DFT results

With r2SCAN, we obtain for rhombohedral Na1 S2 Sb1 [R3] a bulk modulus of 12 GPa.

With r2SCAN+U, we obtain for cubic Au3 Fe4 La1 O12 [Im-3] a bulk modulus of 202 GPa.

With r2SCAN, we obtain for hexagonal Cu4 Se3 [P6_3/m] a bulk modulus of 43 GPa.

Calculations on Ca3HfP2Se2 [R-3m] with r2SCAN+rVV10 yield a bulk modulus of 72 GPa.

Calculations on tetragonal Cd4 Cl1 P1 S2 [I-4] with r2SCAN+rVV10 yield a bulk modulus of 52 GPa.

With r2SCAN+rVV10, we obtain for rhombohedral Ca3 In3 S16 Sc8 [R-3m] a bulk modulus of 54 GPa.

With r2SCAN, we obtain for triclinic Bi1 Ca2 Fe2 K1 La2 O12 Ti1 [P-1] a bulk modulus of 92 GPa.

With r2SCAN, we obtain for trigonal Sn1 Te2 [P-3m1] a bulk modulus of 23 GPa.